Calculated properties

crystal; space group; case; functional; AMSET input longitudinal modulus [GPa]
ZnSc2Se4; Fd-3m; temperature: 300, carriers: electrons, doping: 19; strained cells' stresses (r2SCAN+rVV10); 110
β-PbO; Pbcm; temperature: 300, carriers: electrons, doping: 19; strained cells' stresses (r2SCAN+rVV10); 49
InGaN2; P-4m2; temperature: 300, carriers: electrons, doping: 19; r²SCAN; 266
Si30BC28N; P3, #143; temperature: 300, carriers: electrons, doping: 19; r²SCAN; 490